{"formula": "MgTiO₃ (magnesium titanate)", "sg": "Pm3̄m", "xc": "r²SCAN", "highest Γ-point phonon frequency of the simulation cell [1/cm]": 953.9}
{"formula": "C2 Ge1 Si5", "sg": "I4̄", "xc": "GGA-PBEsol", "highest Γ-point phonon frequency of the simulation cell [1/cm]": 707.7, "formation energy referenced to the I4̄2m phases of Ge₃Si₅ and C₃Si₅ [meV atom⁻¹]": 37.20}
{"formula": "K4 O5 Pd2 S1", "sg": "Cm", "xc": "r²SCAN", "highest Γ-point phonon frequency of the simulation cell [1/cm]": 526.5}
{"formula": "Be1 Mg3 Te4", "sg": "P4̄3m", "xc": "GGA-PBEsol", "highest Γ-point phonon frequency of the simulation cell [1/cm]": 407.8}
{"formula": "Al4 As4 Cd1 O4 Zn3", "sg": "P1", "xc": "HSE", "highest Γ-point phonon frequency of the simulation cell [1/cm]": 666.9, "formation energy referenced to the Pca21 phases of ZnAlAsO and CdAlAsO [meV atom⁻¹]": 0.255}
{"formula": "Ge1 Pd4", "sg": "P2/m", "xc": "MACE-MPA-0 (machine-learned potential)", "highest Γ-point phonon frequency of the simulation cell [1/cm]": 240.8}
{"formula": "GaScAl3N5", "sg": "P1", "xc": "HSE", "highest Γ-point phonon frequency of the simulation cell [1/cm]": 711.6, "formation energy referenced to the I4̄ phases of GaAl₄N₅ and GaSc₄N₅ [meV atom⁻¹]": 36.13}
{"formula": "F3 Rb1 Ta1", "sg": "Pm3̄m", "xc": "GGA-PBEsol", "remark": "doubtful: the cells may be in different spin or electronic states, so their differences needn't come from the stated change", "highest Γ-point phonon frequency of the simulation cell [1/cm]": 431.2}
{"formula": "As2 Ba1 Sb2 Sr3 Zn2", "sg": "Pm", "xc": "GGA-PBEsol", "highest Γ-point phonon frequency of the simulation cell [1/cm]": 260.4, "formation energy referenced to the P21/m phases of Ba₂ZnAsSb and Sr₂ZnAsSb [meV atom⁻¹]": 4.131}
{"formula": "Ca1 K1 O4 Rb1 Sn1", "sg": "P2/m", "xc": "r²SCAN", "highest Γ-point phonon frequency of the simulation cell [1/cm]": 533.1, "formation energy referenced to the P2/m phases of K₂CaSnO₄ and Rb₂CaSnO₄ [meV atom⁻¹]": -12.95}
{"formula": "Ca2 S1 Se2 Sn1", "sg": "Imm2", "xc": "GGA-PBEsol", "highest Γ-point phonon frequency of the simulation cell [1/cm]": 229.7, "formation energy referenced to the Immm phases of Ca₂SnS₃ and Ca₂SnSe₃ [meV atom⁻¹]": 7.544}
{"formula": "Nb4 W1", "sg": "P1̄", "xc": "PET-OMat-S (machine-learned potential)", "highest Γ-point phonon frequency of the simulation cell [1/cm]": 211.2}
{"formula": "LaCr2Ge2C", "sg": "P4/mmm", "xc": "MACE-MPA-0 (machine-learned potential)", "highest Γ-point phonon frequency of the simulation cell [1/cm]": 505.3}
{"formula": "Au2 Br1 I1 S2", "sg": "P1", "xc": "PET-MAD-S 1.6+D3(BJ) (machine-learned potential)", "highest Γ-point phonon frequency of the simulation cell [1/cm]": 411.0, "formation energy referenced to the P1̄ phases of AuSBr and AuSI [meV atom⁻¹]": -2.738}
{"formula": "Al1 B1 Ba2 Mg1 O6", "sg": "R3m", "xc": "SevenNet-l3i5+D3(BJ) (machine-learned potential)", "highest Γ-point phonon frequency of the simulation cell [1/cm]": 1094}
{"formula": "BiSb (bismuth antimonide)", "sg": "R3m", "xc": "HSE", "highest Γ-point phonon frequency of the simulation cell [1/cm]": 142.3, "mixing energy relative to Bi and Sb in the R3̄m structure [meV atom⁻¹]": -7.222}
{"formula": "Ga1 In1 S2 Te1", "sg": "Cmc2₁", "xc": "LDA", "highest Γ-point phonon frequency of the simulation cell [1/cm]": 379.2}
{"formula": "Ca1 Mg1 O6 Sn2", "sg": "R3", "xc": "r2SCAN+D3(BJ)", "highest Γ-point phonon frequency of the simulation cell [1/cm]": 658.3, "formation energy referenced to the R3̄ phases of CaSnO₃ and MgSnO₃ [meV atom⁻¹]": 13.51}
{"formula": "As2 Cd1 Mg1 O8 Sr1", "sg": "R3", "xc": "SevenNet-l3i5 (machine-learned potential)", "highest Γ-point phonon frequency of the simulation cell [1/cm]": 862.0}
{"formula": "In2 Na2 Se3 Te1", "sg": "C2", "xc": "GGA-PBEsol", "highest Γ-point phonon frequency of the simulation cell [1/cm]": 210.9}
{"formula": "Y2CoPtB", "sg": "P4/mmm", "xc": "PET-OMat-S (machine-learned potential)", "highest Γ-point phonon frequency of the simulation cell [1/cm]": 802.9}
{"formula": "MgYZn2In", "sg": "F222", "xc": "PET-OMat-S (machine-learned potential)", "highest Γ-point phonon frequency of the simulation cell [1/cm]": 267.1}
{"formula": "Ba1 Cd4 N4 Sr1", "sg": "C2/m", "xc": "r²SCAN", "highest Γ-point phonon frequency of the simulation cell [1/cm]": 457.7, "formation energy referenced to the P3̄m1 phases of SrCd₂N₂ and BaCd₂N₂ [meV atom⁻¹]": 11.22}
{"formula": "Hg2 Mg2 Se3 Te1", "sg": "Cm", "xc": "HSE", "highest Γ-point phonon frequency of the simulation cell [1/cm]": 285.8, "formation energy referenced to the Cm phases of MgHgSe₂ and MgHgTe₂ [meV atom⁻¹]": 11.04}
{"formula": "Nb2 Ni1 Pd1 Ta2", "sg": "P4mm", "xc": "MACE-MPA-0 (machine-learned potential)", "highest Γ-point phonon frequency of the simulation cell [1/cm]": 214.6, "formation energy referenced to the P4/nmm phases of TaNbPd and TaNbNi [meV atom⁻¹]": 15.73}
{"formula": "Ag2 B1 Ga1 Te4", "sg": "I4̄", "xc": "GGA-PBEsol", "highest Γ-point phonon frequency of the simulation cell [1/cm]": 492.4, "direction-averaged hole mass m_h (harmonic mean) [m_0]": 0.182}
{"formula": "Ag2 Cu1 Sn1", "sg": "C2/m", "xc": "PET-OMAD-S (machine-learned potential)", "highest Γ-point phonon frequency of the simulation cell [1/cm]": 181.2}
{"formula": "Br2 Cd1 Cl2 I2 Ir1 Rb1", "sg": "P1", "xc": "HSE", "highest Γ-point phonon frequency of the simulation cell [1/cm]": 314.7, "formation energy referenced to the C2 phases of RbCdIrBr₄Cl₂ and RbCdIrI₄Cl₂ [meV atom⁻¹]": -2.941}
{"formula": "Br3 Cl1 S4 Ti2", "sg": "P1", "xc": "r2SCAN+D3(BJ)", "highest Γ-point phonon frequency of the simulation cell [1/cm]": 595.1}
{"formula": "Ba2 O6 Sb1 Sc1", "sg": "Fm3̄m", "xc": "r²SCAN", "highest Γ-point phonon frequency of the simulation cell [1/cm]": 748.2}
{"formula": "Ir5 Ta1", "sg": "P2/m", "xc": "PET-OMat-S (machine-learned potential)", "highest Γ-point phonon frequency of the simulation cell [1/cm]": 197.0}
{"formula": "Ge2 Si1 Sn5", "sg": "Cmm2", "xc": "GFN1-xTB (tight binding)", "remark": "doubtful: it relaxed to a cell whose proportions differ from the given one's by over 8%", "highest Γ-point phonon frequency of the simulation cell [1/cm]": 376.2, "formation energy referenced to the Cmme phases of GeSi₃ and GeSn₃ [meV atom⁻¹]": 6.735}